Calculated properties

C_i at the asymmetric Σ27 GB of fcc Ir, (1 -4 1)/(-11 -4 5), θ = 35.4°, position 105 in the MLIP stability order of 148 sites (most stable = 1), coverage of 1.06 solute atoms per nm²
functional: r2SCAN + Landauer transport
remark: this method missed its lab check on pure metals' clean boundaries
solute contribution to the specific grain boundary resistance: 0.061 fΩ m²
RA product: 0.683 fΩ m²
mean probability of electron backscattering into the (1 -4 1) grain for incidence from that grain: 58.6 %
mean probability of electron backscattering into the (-11 -4 5) grain for incidence from that grain: 57.7 %
area-normalised Landauer conductance, G/A: 0.8516 ×10¹⁵ S/m²

P at the Σ9 (114)[1-10] symmetric tilt grain boundary in bcc W, interstitial, 1.17 solute atoms/nm²
functional: r2SCAN + Landauer transport
remark: this method missed its lab check on pure metals' clean boundaries; may not be converged
solute contribution to the specific grain boundary resistance: 0.1 fΩ m²
RA product: 1.42 fΩ m²
average electron reflection coefficient: 55.3 %
area-normalised Landauer conductance, G/A: 0.3886 ×10¹⁵ S/m²

Mg substituting for Si at the (113) twin boundary in C54 TiSi2, 2.79 solute atoms per nm², with a the shortest axis and c the longest
functional: r2SCAN + Landauer transport
remark: this method missed its lab check on pure metals' clean boundaries; may not be converged
solute contribution to the specific grain boundary resistance: 0.24 fΩ m²
RA product: 1.91 fΩ m²
average electron reflection coefficient: 53.5 %
area-normalised Landauer conductance, G/A: 0.2792 ×10¹⁵ S/m²

Ta at the Σ3(111)[1-10] coherent twin boundary in fcc Rh, replacing Rh, 3.2 solute atoms per nm²
functional: PBEsol + Landauer transport
remark: the same calculation in r2SCAN missed its lab check on pure metals' clean boundaries; may not be converged
solute contribution to the specific grain boundary resistance: 0.157 fΩ m²
RA product: 0.235 fΩ m²
average electron reflection coefficient: 34.1 %
area-normalised Landauer conductance, G/A: 1.450 ×10¹⁵ S/m²